First-principles data

With RPBE//rev-vdW-DF2, we obtain for the formation of NHN* and H* from NHNH* on the Mo/N-terminated β-Mo2N(001) slab (remark: not checked against measurements) a reaction energy (each species adsorbed separately) of -0.03 eV.

With RPBE//r2SCAN+rVV10, we obtain for the etch step (*Si)GeBr3 → *SiBr + GeBr2(g) (GeBr2 leaving) on Si(111) terminated with one H per outermost Si atom (1.15 nm² supercell) (remark: r2SCAN+rVV10 missed its lab check on desorption) a reaction energy (to the separated products) of -0.20 eV and a desorption energy of the gaseous product of -0.12 eV.